Simulation summary

Calculations on nevskite (BiSe) [P-3m1] ((0001)-plane biaxial strain: +1.5%) with GFN1-xTB (tight binding) yield a strain energy per atom of 2.654 meV/atom and an average of the two in-plane principal stresses (tension taken as positive) of 1.052 GPa.